DFT results

a-InGaZnO4 (low density, 5.24 g/cc), O atom (bonded to 2 In, 1 Ga and 1 Zn; 3.26 Å from the defect) at an O vacancy (charge 0; the missing O was bonded to 1 In, 1 Ga and 1 Zn; nearest metals Ga at 1.5 Å, In at 1.9 Å, Zn at 3.0 Å, Zn at 3.4 Å and Zn at 3.7 Å) by r²SCAN (remark: such values missed their lab check; a learned potential made the glass) -> ¹⁷O C_Q 2.88 MHz, electric field gradient asymmetry parameter 0.27
amorphous 10:1:1 indium-gallium-zinc oxide, O atom (bonded to 3 In and 1 Ga at 1.84 to 2.32 Å) (the lower in coupling of 2 such), defect-free, quenched sample 1 by LAK on r²SCAN geometries (remark: such values missed their lab check; a learned potential made the glass) -> ¹⁷O C_Q -2.46 MHz
amorphous 4:1:1 indium-gallium-zinc oxide, O atom (bonded to 3 In; 3.82 Å from the defect) at interstitial H (charge -1; as a hydroxyl; nearest metals In at 2.4 Å, In at 2.4 Å, In at 2.5 Å, In at 2.9 Å and Ga at 3.0 Å) by HSE06 on r²SCAN geometries (remark: such values missed their lab check; a learned potential made the glass; metals trap two of the electrons, and in HSE06 such forms are almost never as stable as charge +1; includes a lasting rearrangement of the glass) -> ¹⁷O C_Q 4.82 MHz
amorphous Ga-Zn oxide (Ga:Zn = 1:2), O atom (bonded to 1 Ga and 2 Zn; to 2 Ga and 2 Zn without the defect; 3.02 Å from the defect) at an O vacancy holding two H (charge 0; as two H on metals; the missing O was bonded to 2 Ga and 1 Zn; nearest metals Ga at 1.8 Å, Zn at 2.0 Å, Zn at 2.5 Å, Zn at 2.6 Å and Zn at 3.5 Å) by LAK on r²SCAN geometries (remark: such values missed their lab check; a learned potential made the glass; includes a lasting rearrangement of the glass) -> ¹⁷O C_Q 2.84 MHz
amorphous 5:1:6 indium-gallium-zinc oxide, O atom (bonded to 3 Zn at 1.89 to 1.91 Å), defect-free, quenched sample 3 by r²SCAN with semicore states (remark: such values missed their lab check; a learned potential made the glass) -> ¹⁷O C_Q 3.32 MHz
amorphous 2:1:2 indium-gallium-zinc oxide, O atom (bonded to 3 In and 1 Zn; 3.04 Å from the defect) at an O vacancy (charge 0; the missing O was bonded to 3 In and 1 Ga; nearest metals Ga at 1.8 Å, In at 2.0 Å, In at 2.4 Å, In at 2.5 Å and Ga at 3.5 Å) by LAK on r²SCAN geometries (remark: such values missed their lab check; a learned potential made the glass) -> ¹⁷O C_Q 2.91 MHz
amorphous In-Ga-O with In:Ga = 2:1, O atom (bonded to 2 In and 1 Ga; 3.44 Å from the defect) at interstitial H (charge +1; as a hydroxyl; nearest metals Ga at 2.4 Å, In at 2.4 Å, Ga at 2.6 Å, Ga at 2.6 Å and In at 2.8 Å) by LAK on r²SCAN geometries (remark: such values missed their lab check; a learned potential made the glass; includes a lasting rearrangement of the glass) -> ¹⁷O C_Q 3.60 MHz
amorphous In-Ga-O with In:Ga = 1:2, O atom (bonded to 2 In and 1 Ga; 2.57 Å from the defect) at an O vacancy holding one H (charge +1; as H on metal; the missing O was bonded to 4 In; nearest metals In at 2.1 Å, In at 2.2 Å, In at 2.3 Å, Ga at 3.3 Å and In at 3.6 Å) by HSE06 on r²SCAN geometries (remark: such values missed their lab check; a learned potential made the glass) -> ¹⁷O C_Q 4.40 MHz
amorphous In-Ga-Zn oxide (In:Ga:Zn = 4:2:3), O atom (bonded to 3 In and 1 Zn; 2.56 Å from the defect) at an O vacancy holding one H (charge -1; as H on metal; the missing O was bonded to 3 In and 1 Zn; nearest metals In at 1.9 Å, In at 2.2 Å, In at 2.2 Å, In at 2.4 Å and Zn at 2.9 Å) by LAK on r²SCAN geometries (remark: such values missed their lab check; a learned potential made the glass; it may ionize in a larger cell; metals trap two of the electrons, and in HSE06 such forms are almost never as stable as charge +1; the sign means little, as η is near 1) -> ¹⁷O C_Q -2.88 MHz
amorphous In-Ga-O with In:Ga = 1:1, O atom (bonded to 3 In; 3.85 Å from the defect) at interstitial H (charge -1; as a hydroxyl; nearest metals Ga at 2.5 Å, In at 2.6 Å, Ga at 2.8 Å, In at 3.2 Å and In at 3.3 Å) by HSE06 on r²SCAN geometries (remark: such values missed their lab check; a learned potential made the glass; metals trap two of the electrons, and in HSE06 such forms are almost never as stable as charge +1) -> ¹⁷O C_Q 4.92 MHz
amorphous 2:2:1 indium-gallium-zinc oxide, O atom (bonded to 1 In and 2 Ga at 1.83 to 2.12 Å), defect-free, quenched sample 4 by LAK on r²SCAN geometries (remark: such values missed their lab check; a learned potential made the glass) -> ¹⁷O C_Q 4.50 MHz
amorphous 1:2:1 indium-gallium-zinc oxide, O atom (neighbours Ga at 1.87 Å (which has 4 O), In at 2.05 Å (4 O), In at 2.22 Å (6 O); 2.31 Å from the defect) at an O vacancy holding one H (charge +1; as H on metal; the missing O was bonded to 3 In and 1 Ga; nearest metals In at 1.9 Å, In at 2.5 Å, In at 2.6 Å, Ga at 2.7 Å and Zn at 3.0 Å) by LAK on r²SCAN geometries (remark: such values missed their lab check; a learned potential made the glass; includes a lasting rearrangement of the glass) -> ¹⁷O C_Q 6.21 MHz, electric field gradient asymmetry parameter 0.25
amorphous 1:1:2 indium-gallium-zinc oxide, O atom (bonded to 1 In, 1 Ga and 1 Zn; 2.53 Å from the defect) at an O vacancy (charge 0; the missing O was bonded to 1 In, 1 Ga and 1 Zn; nearest metals Ga at 1.4 Å, In at 1.8 Å, Zn at 2.4 Å, Zn at 3.2 Å and Zn at 3.3 Å) by LAK on r²SCAN geometries (remark: such values missed their lab check; a learned potential made the glass) -> ¹⁷O C_Q 4.72 MHz
amorphous 3:1:2 indium-gallium-zinc oxide, O atom (bonded to 2 In and 1 Zn; to 2 In and 2 Zn without the defect; 3.29 Å from the defect) at an O vacancy (charge +2; the missing O was bonded to 2 In and 1 Ga; nearest metals Ga at 2.4 Å, In at 2.6 Å, Ga at 3.2 Å, In at 3.3 Å and Zn at 3.4 Å) by r²SCAN (remark: such values missed their lab check; a learned potential made the glass) -> ¹⁷O C_Q 3.81 MHz, electric field gradient asymmetry parameter 0.66
amorphous In-Zn-O with In:Zn = 1:1, O atom (bonded to 2 In and 2 Zn; 3.23 Å from the defect) at an O vacancy (charge 0; the missing O was bonded to 3 In and 1 Zn; nearest metals Zn at 1.8 Å, In at 2.0 Å, In at 2.5 Å, In at 2.7 Å and Zn at 2.8 Å) by HSE06 on r²SCAN geometries (remark: such values missed their lab check; a learned potential made the glass) -> ¹⁷O C_Q -2.36 MHz
amorphous In-Ga-O with In:Ga = 1:5, O atom (bonded to 3 Ga; 3.98 Å from the defect) at interstitial H (charge -1; as H on metal; nearest metals Ga at 1.5 Å, Ga at 2.5 Å, In at 2.5 Å, Ga at 3.0 Å and Ga at 3.2 Å) by LAK on r²SCAN geometries (remark: such values missed their lab check; a learned potential made the glass; usually not the lowest form at this charge; includes a lasting rearrangement of the glass) -> ¹⁷O C_Q 6.04 MHz
amorphous In-Zn-O with In:Zn = 1:3, O atom (bonded to 4 Zn; 3.08 Å from the defect) at interstitial H (charge -1; as a hydroxyl; nearest metals Zn at 2.3 Å, Zn at 2.4 Å, In at 2.7 Å, Zn at 2.7 Å and Zn at 2.8 Å) by r²SCAN (remark: such values missed their lab check; a learned potential made the glass; it may ionize in a larger cell; metals trap two of the electrons, and in HSE06 such forms are almost never as stable as charge +1) -> ¹⁷O C_Q 4.73 MHz, electric field gradient asymmetry parameter 0.53
amorphous 2:1:1 indium-gallium-zinc oxide, O atom (bonded to 1 In, 2 Ga and 1 Zn at 1.87 to 2.32 Å), defect-free, quenched sample 7 by LAK on r²SCAN geometries (remark: such values missed their lab check; a learned potential made the glass) -> ¹⁷O C_Q 2.75 MHz
amorphous 1:1:4 indium-gallium-zinc oxide, O atom (neighbours Zn at 1.95 Å (which has 4 O), Zn at 1.96 Å (5 O), In at 2.13 Å (5 O); 2.34 Å from the defect) at interstitial H (charge -1; as H on metal; nearest metals Zn at 1.7 Å, Zn at 1.8 Å, Zn at 2.2 Å, Zn at 2.7 Å and Zn at 2.9 Å) by HSE06 on r²SCAN geometries (remark: such values missed their lab check; a learned potential made the glass; usually not the lowest form at this charge) -> ¹⁷O C_Q 2.61 MHz, electric field gradient asymmetry parameter 0.40
amorphous In-Ga-O with In:Ga = 3:1, O atom (bonded to 2 In and 1 Ga; 3.46 Å from the defect) at interstitial H (charge -1; as H on metal; nearest metals In at 1.8 Å, In at 2.0 Å, Ga at 3.3 Å, Ga at 3.4 Å and Ga at 3.5 Å) by r²SCAN (remark: such values missed their lab check; a learned potential made the glass; usually not the lowest form at this charge; includes a lasting rearrangement of the glass) -> ¹⁷O C_Q 5.26 MHz, electric field gradient asymmetry parameter 0.32
amorphous Ga2O3, O atom (bonded to 3 Ga; 2.89 Å from the defect) at an O vacancy holding one H (charge -1; as H on metal; the missing O was bonded to 3 Ga; nearest metals Ga at 1.5 Å, Ga at 1.7 Å, Ga at 2.2 Å, Ga at 2.9 Å and Ga at 3.4 Å) by r²SCAN (remark: such values missed their lab check; a learned potential made the glass; metals trap two of the electrons, and in HSE06 such forms are almost never as stable as charge +1; includes a lasting rearrangement of the glass) -> ¹⁷O C_Q 4.83 MHz, electric field gradient asymmetry parameter 0.64
amorphous 1:3:2 indium-gallium-zinc oxide, O atom (bonded to 3 Ga; 2.70 Å from the defect) at an O vacancy holding one H (charge +1; as H on metal; the missing O was bonded to 3 Ga; nearest metals Ga at 1.7 Å, Ga at 2.0 Å, Ga at 2.2 Å, Ga at 3.5 Å and Ga at 3.5 Å) by r²SCAN (remark: such values missed their lab check; a learned potential made the glass; the sign means little, as η is near 1) -> ¹⁷O C_Q 3.67 MHz, electric field gradient asymmetry parameter 0.93
amorphous 1:4:1 indium-gallium-zinc oxide, O atom (bonded to 2 Ga and 2 Zn at 1.81 to 2.14 Å), defect-free, quenched sample 1 by LAK on r²SCAN geometries (remark: such values missed their lab check; a learned potential made the glass) -> ¹⁷O C_Q 2.05 MHz